According to r²SCAN+rVV10, a rhombohedral Pd₂₀Te₇(01-12)/orthorhombic PbZrO₃(100) stack (remark: this method failed a lab check: work of separation) has a work of separation of 0.961 J/m².